At the GGA-PBEsol level, a nanosheet of Mo3S2SeTe3 (remark: doubtful: the cell and its end members may not have kept one structure) shows an energy of mixing from MoSeTe and MoSTe as such sheets of -3.196 meV/atom. At the PET-OMat-S (machine-learned potential) level, a sheet of Mo4Se3STe4 (remark: doubtful: the cell and its end members may not have kept one structure) shows an energy of mixing from MoSeTe and MoSTe as such sheets of -1.097 meV/atom.